Task: estimate the PBEsol+DMFT result for La2Ni4P3 (space group I-4m2).
Answer: largest persistent d-electron local moment in the paramagnet 0.040 μB, largest instantaneous d-shell magnetic moment 0.997 μB and quasiparticle mass enhancement 1.173

Q: What does SOGGA give for Mg<sub>2</sub>ZnAl (space group P4mm, #99)?
A: The incompressibility is 54 GPa.

Q: What does HSE give for IrSi<sub>2</sub> (space group Fm-3m, #225)?
A: The D(E) averaged from about 0.2 eV below to about 0.2 eV above E<sub>F</sub> is 0.281 states/eV per atom and the mean Fermi speed is 10.27 10⁵ m/s.

Task: estimate the r2SCAN+D3(BJ) result for ordered SnTaTe<sub>0.25</sub>Se<sub>0.75</sub> (space group I4mm, #107).
Answer: heat of formation -0.05 eV/atom

Q: What does r²SCAN give for AgAlS<sub>2</sub> (silver aluminum sulfide) (space group R3m, #160)?
A: The optical absorption threshold at 10 per micron is 3.203 eV, the optical reflectivity at a wavelength of 589 nm is 23.21 %, the n at 589 nm is 2.860, the extinction coefficient κ (λ = 589 nm) is 0.002, the n at 193 nm is 2.817 and the extinction coefficient κ (λ = 193 nm) is 1.855.
In experiments on AgAlS2 (chalcopyrite, I-42d), the refractive index is 2.3.

Q: What does HSE give for GeSe<sub>2</sub> (germanium diselenide) (space group I-42d, #122) (at p = 4 GPa)?
A: The calculated band gap E<sub>g</sub> is 1.91 eV.
Experiment gives GeSe2 (amorphous) at ambient pressure an optical gap of 2.1 eV (298 K).

Q: What does LAK give for BiNbO4 (space group Cmc21) (+2% uniaxial strain along [010], other dimensions held)?
A: The electron effective mass m* is 1.08 m_0.

Task: estimate the EAM (force field) result for Ni<sub>7</sub>Au<sub>2</sub> (space group P-62m, #189).
Answer: incompressibility 135 GPa